Task: estimate the harmonic transition-state theory on optB88-vdW//rev-vdW-DF2 result for the reaction RhCl3* → RhCl2* + Cl* on Rh(111) precovered with 5.0 C2H5 per nm² (1.01 nm² cell) (remark: the same calculation in rev-vdW-DF2 missed its lab check on clean surfaces' barriers; an adsorbed state may be short-lived; it may split as it lands; no saddle, and the path may rise further; may be too fast, as any rise to the separated fragments isn't counted).
Answer: log10 of the forward rate constant in s⁻¹ at 200 °C 9.9, log10 of the forward rate constant in s⁻¹ at 300 °C 10.3 and log10 of the forward rate constant in s⁻¹ at 400 °C 10.6

Q: What does rev-vdW-DF2 give for the band of the antisymmetric N-C stretch of CH3 bonded to N (mixed with the rock of CH3 bonded to N; one mode per cell) at the reacting site before the step NMe2* + H* → HNMe2 (earlier: HNMe2 dissociates at a bond to H) on Mo(110) with no preadsorbed species (1.1 nm² cell) (remark: such values missed their lab check in r2SCAN+rVV10)?
A: The harmonic vibrational frequency is 1080 1/cm.

Task: estimate the r2SCAN meta-GGA result for TaSi2 (P6222) (C40 structure, in shear on (11-20) along [0001], other stresses relaxed).
Answer: strain perpendicular to the slip plane at a shear strain of 22.8% 0.3 % and strain perpendicular to the slip plane at a shear strain of 24.5% -0.4 %

Task: estimate the r2SCAN+rVV10 result for the reaction O(surface) + 2 HBr(g) → 2 Br(surface) + H2O(g) on Br-substituted m-WO3(001), initially bare, with 5.5 O per nm² removed and 2 Br added for each (1.08 nm² cell) (remark: not checked against measurements; a rebuilt layer, which a real surface needn't reach).
Answer: mean energy change of the reaction on going from zero to this coverage -0.27 eV and mean energy of reaction for raising the coverage from 3.7 per nm² to this value 0.96 eV

Task: estimate the PBEsol ΔSCF on r2SCAN+rVV10 geometries result for a C atom (bonded to 2 H and 2 C; C-C 1.53 to 1.54 Å) of intact adsorbed BuPO3H2 on amorphous Al2O3 with 7.2 OH per nm² (coverage 0.45 per nm²) (remark: not checked against measurements; one small patch, and a learned potential made the glass; the surface is metastable, as it has a lower form).
Answer: core-level C 1s binding-energy shift (relative to C bonded to 2 H and 2 C in gaseous BuPO3H2, 1.52 and 1.53 Å from its heavy neighbours) -0.27 eV

Task: estimate the detailed balance with unit sticking on RPBE//rev-vdW-DF2 result for CH3CH(CH3)NH2 adsorbed on Al/Cu-terminated θ-CuAl2(101) (remark: the same calculation in rev-vdW-DF2 missed its lab check on binding energies).
Answer: log10 of the desorption rate constant in s⁻¹ at 200 °C 12.4, log10 of the desorption rate constant in s⁻¹ at 300 °C 13.1 and log10 of the desorption rate constant in s⁻¹ at 400 °C 13.6

Task: estimate the RPBE result for diffusion of the pair of substitutional Cl and a vacancy on Al sites along the Σ3 (111)[1-10] symmetric tilt grain boundary in CsCl-type RhAl (remark: not checked against measurements).
Answer: E_segr vs the same defect in bulk RhAl (<0 = bound) -1.63 eV

Task: estimate the r2SCAN+rVV10 result for a niobium dopant on an arsenic site in alpha-arsenic selenide (on the 4e site with 3 Se neighbours at a mean 2.43 Å) (remark: the spin is unsure).
Answer: number of unpaired electrons (q = +2) 0.0, number of unpaired electrons (q = +1) 1, number of unpaired electrons (q = 0) 2, number of unpaired electrons (q = -1) 1, number of unpaired electrons (q = -2) 0.0 and m_loc(Nb), q = +1, PAW-sphere projection 0.65 μ_B

Task: estimate the r2SCAN+rVV10 result for an α-In2Se3-type monolayer of AlGaSeTe2 (Te-Al-Se-Ga-Te from the bottom) (the polar form is the one with its fourfold metal below, in a form with the polarity reversed, on its own relaxed lattice) (remark: not checked against measurements; the gap closes away from the polar form, so it's sensitive to the k-mesh; the polar form is unstable).
Answer: energy relative to the polar phase -314.07 meV per 5-atom cell

Task: estimate the HSE06 on r2SCAN geometries result for an O atom (bonded to 4 Ga; 2.48 Å from the defect) at an O vacancy (charge 0; the missing O was bonded to 3 Ga; nearest metals Ga at 1.6 Å, Ga at 1.7 Å, Ga at 1.8 Å, Ga at 3.2 Å and Ga at 3.4 Å) in non-crystalline Ga2O3 (remark: such values missed their lab check; a learned potential made the glass).
Answer: ¹⁷O QCC (C_Q) -1.87 MHz

Q: What does r2SCAN meta-GGA give for an interstitial Bi in porous organosilicate glass (SiCOH) (methyl:Si ratio 2:3) (charge +1, Fermi level at mid-gap, mean over cells' lowest sites) (remark: not checked against measurements; the glass is a bond-switching model)?
A: The E_sol vs. bulk Bi is 3.00 eV and the solution energy referenced to the isolated Bi atom is 0.72 eV.

Task: estimate the r2SCAN+rVV10 result for the reaction La-O + NH3 → La-NH2 + H-O of one molecule with one La-O bond in amorphous La2Si2O7 (at one 2.43 Å bond picked as typical, with the attacked La bonded to 8 O, and the leaving O to 1 Si and 2 La at angles of 108° and 157° to the bond) (remark: barely checked against measurements; a learned potential made the glass; other bonds change too; probably about 0.2 eV too low, to judge by coupled cluster on molecules; the search is unsure in glasses with a metal; includes a lasting rearrangement of the glass; a higher saddle may lie on the way).
Answer: E_TS (vs. free gas + empty glass) 1.27 eV